{"formula": "chlorothiazide (C7H6ClN3O4S2)", "sg": "P1", "case": "biaxially strained by +0.5% in the (001) plane", "xc": "rVV10", "remark": "doubtful", "hole mass (harmonic mean over directions) [m_e]": 5.223}
{"formula": "monoclinic ordered Sc2Te0.75Se2.25", "sg": "C2", "case": "+4.5% (010) biaxial strain, out-of-plane dimension fixed", "xc": "DFT (r2SCAN)", "energy relative to the unstrained cell [meV/atom]": 33.07, "mean in-plane stress, positive in tension [GPa]": 4.174}
{"formula": "tetragonal MgAu2SiS4", "sg": "I-42m", "xc": "DFT-PBEsol", "density [g/cm³]": 5.734, "mean distance to the nearest neighbour [Å]": 2.268, "lattice constant a [Å]": 5.536, "lattice constant c [Å]": 10.86, "mean distance from the Au site to its 4 nearest neighbours [Å]": 2.463}
{"formula": "tetragonal ordered PbZnSe0.5Te1.5", "sg": "P-4m2", "xc": "MACE-MPA-0 (machine-learned potential)", "volume [Å³/atom]": 36.0}
{"formula": "tetragonal ZrInAl2", "sg": "P4/mmm", "xc": "hybrid DFT (HSE06)", "remark": "without LO-TO splitting", "highest zone-center phonon [cm-1]": 293}
{"formula": "rhombohedral Ti2PtNiSi2", "sg": "R3m", "case": "uniaxial [11-20] strain of +2.4%", "xc": "SCAN+rVV10", "theoretical band gap [eV]": 1.03}
{"formula": "monoclinic CaMg5Se6", "sg": "C2/m", "case": "biaxially strained by -0.8% in the (100) plane", "xc": "r2SCAN-L", "theoretical band gap [eV]": 2.64}
{"formula": "tetragonal HfFe2In", "sg": "P4/mmm", "xc": "hybrid DFT (HSE06)", "magnetic moment [μB/atom]": 0.89}
{"formula": "hexagonal NpF3", "sg": "P63/m", "xc": "DFT-PBEsol", "density [g/cm³]": 7.873, "mean distance to the nearest neighbour [Å]": 2.385, "lattice constant a [Å]": 6.135, "lattice constant c [Å]": 3.804, "mean distance from the F site to its 3 nearest neighbours [Å]": 2.425, "expt.": "NpF3 (hexagonal, P-3c1): density 8.95 g/cm³"}
{"formula": "orthorhombic Al5N3PAs", "sg": "Imm2", "xc": "PET-MAD-S 1.6 (machine-learned potential)", "shear modulus (Hill average) [GPa]": 65.77, "Young's modulus (Hill average) [GPa]": 171.1, "Poisson's ratio (Hill average)": 0.301, "Vickers hardness (empirical estimate) [GPa]": 9.931, "longitudinal speed of sound in a polycrystal [km/s]": 8.324, "transverse speed of sound in a polycrystal [km/s]": 4.445}
{"formula": "tetragonal FeAg9Zn2", "sg": "P4/mmm", "xc": "PET-OMat-S (machine-learned potential)", "elastic constant C44 [GPa]": 37.93, "Poisson's ratio (Hill average)": 0.387, "longitudinal speed of sound in a polycrystal [km/s]": 3.569, "transverse speed of sound in a polycrystal [km/s]": 1.533, "elastic Debye temperature [K]": 200.8}
{"formula": "tetragonal RhNi3Cu4", "sg": "I4/mmm", "case": "P = 15 GPa", "xc": "GAM", "density of states within about 0.2 eV of the Fermi level [states/eV per atom]": 1.245, "spin polarisation near the Fermi level [%]": -64.62, "largest spin moment on one atom [μB]": 0.557}